Computed values

PET-MAD-S 1.6 (machine-learned potential) run on C2SiZr(010) surface in Pmc21, no. 26, 12.5 Å film finished: surface energy = 2.00 J/m²
PBEsol run on orthorhombic lutetium chromite(100) surface, 11.0 Å film (remark: not the ground state) finished: surface energy = 1.67 J/m²
PBE run on Sn2GeSeTe2 in P3m1, (11-20) surface, 4.3 Å film finished: surface energy = 0.15 J/m²
PBEsol run on InGaSb2 in P3m1, (11-20) surface, 8.9 Å film finished: surface energy = 0.40 J/m²
r2SCAN run on zinc-blende ZnSe in F-43m, (110) surface, 11.8 Å film (remark: doubtful: it includes the strain energy of another functional's geometry) finished: surface energy = 0.41 J/m² [measured: surface energy 0.6 J/m² ((110) face, fracture energy, fracture experiments)]
optB88-vdW run on BaAg2Ga in R-3m, (11-20) surface, 9.1 Å film (remark: doubtful: it includes the strain energy of another functional's geometry) finished: surface energy = 0.81 J/m²
PET-OMat-S (machine-learned potential) run on ordered Ga0.5Al0.5P(11-20) surface in R3m, no. 160, 5.8 Å film finished: surface energy = 0.87 J/m²
PBE run on Hf2N3Ti(10-10) surface in P-3m1, no. 164, 10.9 Å film finished: surface energy = 2.56 J/m²
PW91 run on CPb3Si2(100) surface in I-4m2, no. 119, 4.1 Å film (remark: doubtful: it includes the strain energy of another functional's geometry) finished: surface energy = 0.52 J/m²
PBE run on B2 cobalt aluminide(110) surface, 14.1 Å film finished: surface energy = 2.12 J/m²
SevenNet-l3i5 (machine-learned potential) run on monoclinic AlGaO3(001) surface in C2/m, no. 12, 16.7 Å film finished: surface energy = 1.13 J/m²
PBEsol run on cubic indium nitride(110) surface, 10.6 Å film finished: surface energy = 1.47 J/m²
PBEsol run on iron diantimonide(001) surface in Pnnm, no. 58, 6.2 Å film (remark: doubtful) finished: surface energy = 1.29 J/m²
r2SCAN run on InN3ScY(010) surface in Imm2, no. 44, 7.0 Å film finished: surface energy = 1.10 J/m²
PET-OMat-S (machine-learned potential) run on beta1-NiZn(110) surface, 11.5 Å film finished: surface energy = 1.59 J/m²
revTPSS run on HfSiO4 in P63mc, (10-10) surface, 5.1 Å film finished: surface energy = 0.42 J/m²
PBEsol run on ordered CoGe0.5Si0.5(001) surface in P21, no. 4, 4.6 Å film (remark: doubtful: it includes the strain energy of another functional's geometry) finished: surface energy = 2.15 J/m²
PBE run on Al2CS(11-20) surface in P3m1, no. 156, 6.9 Å film (remark: doubtful: it includes the strain energy of another functional's geometry) finished: surface energy = 1.09 J/m²
PET-OMAD-S (machine-learned potential) run on PdPtTe2(11-20) surface in P-3m1, no. 164, 6.3 Å film finished: surface energy = 0.57 J/m²
MACE-MPA-0+D3(BJ) (machine-learned potential) run on BiGaO3(001) surface in C2/m, no. 12, 13.8 Å film finished: surface energy = 0.70 J/m²
PBE run on copper(001) surface, 14.3 Å film (remark: doubtful: it includes the strain energy of another functional's geometry) finished: surface energy = 1.44 J/m² [measured: Cu (Fm-3m): mean surface energy 1.65 J/m²]
PBEsol run on zinc-blende GaN in F-43m, (110) surface, 9.5 Å film finished: surface energy = 1.95 J/m²
PBE+D3 run on Mg2N4SiSn(100) surface in I-4, no. 82, 9.5 Å film (remark: doubtful: it includes the strain energy of another functional's geometry) finished: surface energy = 3.08 J/m²
PBE+D3 run on IGZO(11-20) surface in R3m, no. 160, 5.0 Å film (remark: doubtful: it includes the strain energy of another functional's geometry) finished: surface energy = 1.43 J/m²
PBE run on ThCr2Si2-type Co2ScSi2(100) surface, 5.6 Å film (remark: doubtful: it includes the strain energy of another functional's geometry) finished: surface energy = 2.31 J/m²
PBEsol run on ClCu2N(100) surface in C2, no. 5, 9.5 Å film finished: surface energy = 0.69 J/m²
PBE+D3 run on In2S3 in R-3, (11-20) surface, 12.9 Å film (remark: doubtful: it includes the strain energy of another functional's geometry) finished: surface energy = 0.50 J/m²
LDA run on Ni4Pd(001) surface in C2/m, no. 12, 10.6 Å film (remark: doubtful: it includes the strain energy of another functional's geometry) finished: surface energy = 3.46 J/m²
PBE run on Au2CdGe2Na(100) surface in Imm2, no. 44, 4.3 Å film finished: surface energy = 0.50 J/m²
PBEsol run on strontium hydride(111) surface in Fm-3m, no. 225, 16.9 Å film (remark: doubtful: it includes the strain energy of another functional's geometry) finished: surface energy = 0.35 J/m²
r2SCAN run on ordered Hf0.5Zr0.5Si(010) surface in Pmc21, no. 26, 5.2 Å film (remark: doubtful: it includes the strain energy of another functional's geometry) finished: surface energy = 2.39 J/m²
PET-OMat-S (machine-learned potential) run on CuFe2Ni(110) surface in P4/mmm, no. 123, 3.6 Å film finished: surface energy = 2.17 J/m²